Simulation summary

[LDA] BiSbSe3 [Pmn21], sheet, 2 layers: directionally averaged hole effective mass (harmonic mean) = 0.625 m_e
[r2SCAN+D3(BJ)-ATM] Ag2AuGaF6 [C2/m]: directionally averaged hole effective mass (harmonic mean) = 2.495 m_e